Computed values

cubic hafnium nitride in Fm-3m, no. 225, free-standing 1.13 nm thick (100) film, 5-layer slab; r2SCAN meta-GGA; N(EF): 0.297 states/(eV atom)
hexagonal wurtzite CdSe (P6₃mc) containing 4.9×10²⁰ Al per cm³ on Cd sites, 2.78% of them, neutral dopants in a periodic supercell, lattice constants fixed at the undoped r2SCAN+rVV10 values, without SOC; r2SCAN meta-GGA (remark: the same calculation in HSE06 missed its lab check); EF − EV: 2.183 eV; absorption-edge blueshift: 1.207 eV; optical effective mass of electrons m*_opt: 0.335 m0; unscreened plasma energy ħω_p: 1.42 eV
h-boron nitride in P63/mmc, no. 194, substitutional C impurity at the B site (CB), at the measured lattice, charge -1, atom: B with 3 N at 1.43 to 1.46 Å, 2.5 Å from the defect; HSE06 ΔSCF on r2SCAN geometries (remark: such values missed their lab check, which had only other elements); B 1s core-level shift relative to the perfect crystal: -1.75 eV
intermediate in the aqueous cleavage of the Si-N bond of Si(CH2SiH3)(OH)2-NHSiH3 (a cluster model of SiCN) by HF2⁻ with NH4⁺, 3 further explicit waters, etchant at 1 mol/L, its parts already together, associative path; at this point: adduct; ωB97M-V/SMD//B3LYP-D4; WBI of the Si–N bond to the leaving group: 0.35; IAO partial charge of the central Si: 1.80 e; IAO partial charge of the leaving nitrogen atom: -0.95 e; WBI(Si–F, new bond): 0.51
m-zirconia, Nb-vacancy pair (NbZr–VO), charge +2, spin 1/2, on the O site with 3 Zr at a mean 2.09 Å, about C1 symmetry, nucleus: O with 1 Nb at 1.93 Å and 2 Zr at 2.18 to 2.24 Å, 1.93 Å from the atom with the most spin; HSE06 hybrid DFT (remark: the sign means little, as η is near 1); ¹⁷O CQ: 1.65 MHz; EFG asymmetry parameter η: 0.92
β-phase Si3N4(0001) with surface group densities of 6.0 nm⁻² (NH2) and 6.0 nm⁻² (NH), reaction N-H* + HfBr4 → N-HfBr3* + HBr (first ligand exchange), slab model with a 1.50 nm² lateral cell; transition-state theory on rev-vdW-DF2//r2SCAN+rVV10 (remark: r2SCAN+rVV10 missed its lab check on barriers; a lower path may exist; the products lie above the transition state); log10 of the rate coefficient in s⁻¹ for crossing the barrier out of the adsorbed state at 300 °C: 6.5; log10 of the rate coefficient in s⁻¹ for crossing the barrier out of the adsorbed state at 400 °C: 7.3
S-substituted 2H-MoSe2 (P63/mmc, 6.25% of the Se sublattice, 2.0×10²¹ dopants/cm³), bulk layered material, ordered neutral dopants, lattice constants fixed at pristine r2SCAN+rVV10 values, SOC neglected; TASK on r2SCAN+rVV10 geometries (remark: not checked against measurements); Ω_cell × rms electron–dopant matrix element Mkk′ for k and k′ 1.10 Å⁻¹ apart at 0.03 eV from the band edge: 5 eV Å³
amorphous In-Ga-O with In:Ga = 1:1, In atom (bonded to 6 O at 2.12 to 2.31 Å), non-defective cell, melt-quench realization 8; LAK on r2SCAN geometries (remark: such values missed their lab check, which had only other elements; a learned potential made the glass); ¹¹⁵In NMR quadrupolar coupling parameter C_Q: -203 MHz
glassy Y2Si2O7, reaction Si-O + HF → Si-F + H-O of one molecule with one Si-O bond, for cleavage of an individual 1.57 Å Si–O bond chosen for a low-lying transition state, target Si bearing 4 O, departing O shared by 1 Si and 2 Y at 125° and 140° to that bond; r2SCAN on r2SCAN+rVV10 geometries (remark: not checked against measurements; a learned potential made the glass; other bonds change too; the search is unsure in glasses with a metal); encounter complex energy relative to the infinitely separated molecule and glass: -0.08 eV
amorphous In-Zn oxide (In:Zn = 1:5), Zn atom (bonded to 4 O; 2.93 Å from the defect) at interstitial H (charge -1; as H on metal; nearest metals Zn at 1.7 Å, Zn at 1.7 Å, Zn at 2.9 Å, Zn at 3.1 Å and Zn at 3.2 Å); LAK on r2SCAN geometries (remark: such values missed their lab check; a learned potential made the glass; usually not the lowest form at this charge); ⁶⁷Zn NMR quadrupolar coupling parameter C_Q: -28.5 MHz
removal of O from PtO(cod)* to leave Pt(cod)* on Pt(111), with O adsorbed on the surface, cod: 1,5-cyclooctadiene; RPBE//rev-vdW-DF2; energy barrier for the surface reaction from the adsorbed initial state: 0.25 eV
monoclinic gallium oxide, Sn-Zn pair (SnGa–ZnGa), charge +1, spin 1/2, on the Ga site with 4 O at a mean 1.84 Å and the Ga site with 6 O at a mean 2.00 Å, about Cs symmetry, nucleus: Zn with 4 O at 1.87 to 2.02 Å, part of the defect, 2.02 Å from the atom with the most spin; r2SCAN on HSE06 geometries (remark: the isotropic part lacks core polarization); ⁶⁷Zn Fermi contact parameter a: -27.5 MHz; b(⁶⁷Zn) (hyperfine convention A∥ = a + 2b): 4.93 MHz
carbon on the gallium site near the Al2O3/GaN(0001) interface, 1.3 Å inside GaN from interface 1, Al2O3/GaN on the (0001) Ga face; HISS (remark: one site in one model; includes a wider rearrangement of the stack; the same calculation in HSE06 missed its lab check); thermodynamic charge transition level ε(0/-3) referenced to the GaN valence band maximum: 3.65 eV
atomic F adlayer on Rh(100), slab area 1.16 × 10⁻¹⁴ cm² per cell; RPBE//rev-vdW-DF2; E_f per adsorbate at 0.9 nm⁻² (average, referenced to F2(g)): -2.54 eV; E_f per adsorbate at 2.6 nm⁻² (average, referenced to F2(g)): -2.52 eV; E_f per adsorbate at 5.2 nm⁻² (average, referenced to F2(g)): -2.48 eV; E_f per adsorbate at 7.7 nm⁻² (average, referenced to F2(g)): -2.41 eV; E_f per adsorbate at 10.3 nm⁻² (average, referenced to F2(g)): -2.28 eV; E_f per adsorbate at 13.8 nm⁻² (average, referenced to F2(g)): -2.11 eV
reaction Ru(Me-amd)2(CO)2* → Ru(Me-amd)(CO)2* + Me-amd* on Ru(10-15) precovered with 5.9 CO per nm², 1.69 nm² cell, Me-amd: N,N'-dimethylacetamidinate; harmonic transition-state theory on r2SCAN+rVV10//rev-vdW-DF2 (remark: the same calculation in rev-vdW-DF2 missed its lab check on clean surfaces' barriers; any barrier to entering the layer is left out; may be too fast, as any rise to the separated fragments isn't counted); log10 of the reactive sticking coefficient at 300 °C, neglecting site blocking by the layer: 0.0
Bi3SbTe6 in R-3m, F on Te's site, an ordered alloy, on the 3a site with 6 Bi neighbours at a mean 3.26 Å; r2SCAN+rVV10 with HSE06 band edges (remark: this method missed its lab check); maximum stable charge state: 1 e; lowest thermodynamically stable charge state: -1 e